DFT results

| Formula | System | Method | Result |
|---|---|---|---|
| transition state for gas-phase ligand exchange between WOF4 and SiH2Cl2 to give WH(O)F3 and SiHCl2F | singlet path | ωB97X-V | Si-F distance (forming bond) 1.94 Å; Si-F Mayer bond order (forming bond) 0.49 |
| SiH2F2 + BH3 → SiH3F + BH2F (gas-phase ligand exchange) | - | ωB97X-D3(BJ) | Si-F distance (reacting bond in the first reactant) 1.59 Å; Si-F Mayer bond order (reacting bond in the first reactant) 1.12; Hirshfeld charge on the Si in the first reactant 0.53 e; B-H distance (reacting bond in the second reactant) 1.20 Å; B-H Mayer bond order (reacting bond in the second reactant) 0.98; Hirshfeld charge on the B in the second reactant 0.18 e |